monoclinic Cd3ZnSeTe3 [Cm]
functional: DFT-PBEsol
lattice parameter a: 14.73 Å
lattice constant b: 4.440 Å
cell parameter along the c axis: 7.683 Å
crystallographic density D_x: 5.795 g/cm³
mean nearest-neighbour distance: 2.641 Å
β angle of the conventional unit cell: 99.77 deg